* intermetallic Fe₃Pt₂Ni (#123), (110)-oriented surface, d_slab = 7.5 Å: HSE06 magnetic moment per atom 1.89 μB per atom
* BaCa3Ge2 (Pmc21), (010) surface, 9.0 Å film: r2SCAN+D3(BJ) surface energy γ 0.80 J m⁻²
* VTiTaO₆ (vanadium titanium tantalum oxide) (#102), neutral oxygen self-interstitial, 36 atoms per supercell: PBEsol+U M_tot per cell 6 μ_B, maximum spin magnetic moment on a single atom 1.521 μ_B
* intermetallic Sr₂Zn₆Ga₃ (#189), (10-10)-oriented surface, d_slab = 20.0 Å: r2SCAN work function 3.22 eV